Simulation summary

formula; symmetry; method; colour CIELAB (L*); colour CIELAB (a*); colour CIELAB (b*); colour CIELAB (C*)
AlPd₇Ge₂; No. 139; DFT (r2SCAN); 82; 0.00; 6; 6
TaNi2Se2S; P21/m; r2SCAN+rVV10; 68; 1; -2; 2
zinc blende cobalt mononitride; -; DFT (r2SCAN); 85; 0.00; 4; 4
Os₂Hf; No. 194; DFT (r2SCAN); 82; 1; 2; 2
Zr₃Te₄; No. 12; r2SCAN+rVV10; 64; -1; -4; 4
Mg3Cu8Ge; R3m; DFT (r2SCAN); 86; -1; 4; 4
Mn₂₃Th₆; No. 225; DFT (r2SCAN); 82; -1; 6; 6
ZrScF₆; No. 225; DFT (r2SCAN); 2; 3; -12; 12